DFT results

PBEsol gives a (101) surface slab of CoFe₄Si (slab thickness of about 11 Å, indexed in the ordered cell, Fe atoms nearest the surface replaced with Ni) a work function of 4.67 eV.

HSEsol predicts that the (11-20) surface of ScRu2CoGa4 (R-3m) (10.6 Å film) has a work function of 4.57 eV.

BLYP predicts that a (0001) film of CoNi2 (about 12 Å thick ({111} on the underlying cubic axes), with Cu for the outermost Ni) has a work function of 4.74 eV.

r2SCAN+rVV10 predicts that the (110) face of B2 IrSc (film thickness 9.0 Å) has a work function of 4.35 eV.

HISS+SOC gives the (001) face of GaMgAs (C2, no. 5) (film thickness 15.0 Å) (remark: doubtful: the cell's symmetry or starting geometry may have kept it from a lower structure) a work function of 3.34 eV.

HSE06 predicts that the (11-20) face of V₂Ta₂CN₃ (P3m1, no. 156) (film thickness 4.7 Å) has a work function of 3.76 eV.

PBEsol gives a (11-20) surface slab of PbAgLa (around 7 angstroms thick, outermost silver swapped out for magnesium) a work function of 3.59 eV.

PBEsol+SOC gives the (010) face of Co₃Fe₂Mn (Cmmm, no. 65) (film thickness 4.0 Å) a work function of 4.96 eV.

PBEsol predicts that the (010) face of Cu₃Co₃Ta₂ (Cm, no. 8) (film thickness 5.4 Å) has a work function of 4.57 eV.

r2SCAN gives the (11-20) surface of Co2Ag3Cu (P3m1) (8.1 Å film) a work function of 4.18 eV.

r2SCAN gives the (10-10) face of Nb₂C (P-3m1, no. 164) (film thickness 10.8 Å) a work function of 3.23 eV.

PBEsol predicts that the (11-20) surface of BaPd2Au (R-3m) (6.9 Å film) has a work function of 3.69 eV.

PBEsol gives the (100) surface of Ti3Ru (Immm) (9.2 Å film) a work function of 3.60 eV.

r2SCAN+SOC predicts that the (100) surface of Rh8Sn (I4/mmm) (8.1 Å film) has a work function of 4.31 eV.

HSE06 predicts that the (10-10) face of Rh₂RuZr₃ (P-3m1, no. 164) (film thickness 4.0 Å) has a work function of 3.44 eV.

GAM predicts that a (110) surface slab of Zn₄Ag₃Pt (≈8-Å-thick layer) has a work function of 4.26 eV.

PBEsol gives a (110) surface slab of Cr₂W₆V₃ (slab thickness of about 8 Å, indexed in the ordered cell, Cr atoms nearest the surface replaced with Fe) a work function of 4.70 eV.

HSE06 predicts that the (110) face of AlAg₂Pd₂ (I4/mmm, no. 139) (film thickness 8.2 Å) has a work function of 4.42 eV.

PBEsol gives a (100) surface slab of IrPTe (slab thickness of about 10 Å, indexed in the ordered cell, Te atoms nearest the surface replaced with Se) a work function of 5.01 eV.

HSE06 predicts that the (001) surface of TaPt8 (I4/mmm) (3.9 Å film) has a work function of 5.46 eV.

PBEsol predicts that a (100) surface slab of AgPd₂Ti₂ (ca. 15 Å thick, in the ordered crystal's own setting) (remark: doubtful: the cells may be in different spin or electronic states, so their differences needn't come from the stated change) has a work function of 3.97 eV.

r2SCAN gives the (100) face of InAg₂Au₃ (Pmmn, no. 59) (film thickness 4.8 Å) a work function of 4.56 eV.

PBEsol gives the (11-20) surface of FrRhF6 (R-3) (4.0 Å film) a work function of 7.11 eV.

PBEsol predicts that a neutral As vacancy in a sheet of Sb3AsS6 (40-atom cell) (remark: doubtful) has a work function of 5.25 eV.

r2SCAN gives the (100) face of Ni₄PdFe (C2/m, no. 12) (film thickness 3.8 Å) a work function of 4.21 eV.

MS1 predicts that the (110) face of NpYSb₂ (P4/mmm, no. 123) (film thickness 6.1 Å) has a work function of 3.99 eV.

r2SCAN+SOC predicts that the (100) face of Nb₂ZrN (P4/nmm, no. 129) (film thickness 6.6 Å) has a work function of 3.46 eV.

r2SCAN gives the (10-10) face of InAuSc (P6₃/mmc, no. 194) (film thickness 12.4 Å) a work function of 3.06 eV.

N12 predicts that a (101) surface slab of Ga₃Zr₅ (around 7 angstroms thick, outermost gallium swapped out for silicon) has a work function of 3.35 eV.

PBEsol predicts that the (110) face of AlZn₄Ti₅ (P4/mmm, no. 123) (film thickness 7.9 Å) has a work function of 3.98 eV.

r2SCAN+SOC predicts that the (101) face of AgPd₄Ca₅ (P4/mmm, no. 123) (film thickness 10.3 Å) has a work function of 3.32 eV.

PBEsol predicts that the (10-10) face of CoMnGe (P6₃/mmc, no. 194) (film thickness 3.5 Å) has a work function of 4.89 eV.